Ti2Co3NiAl6 in I4mm / PBEsol+SOC (remark: doubtful: it includes the strain energy of another functional's geometry) / TiNi₂Al₃–TiCo₂Al₃ mixing energy (P4/mmm endmembers as reference): 6.693 meV per atom